formula  case  method  remark  Si 2p3/2 core-level binding energy (CLBE, from the surface's pre-adsorption vacuum level, aligned to one measured peak) [eV]  Si 2p3/2 BE shift from the substrate signal [eV]
bare (0001) β-Si₃N₄  Si atom (bonded to 3 H and Si; 2.1 Å above the adsorbate-free surface's top heavy atom) of intact adsorbed Si2H6, coverage 0.67 × 10¹⁴ cm⁻²  PBEsol ΔSCF on r2SCAN+rVV10 geometries  its lab check passed, but had no case like this; the surface is metastable, as it has a lower form; at best metastable, as a reacted form is lower  106.64  -0.08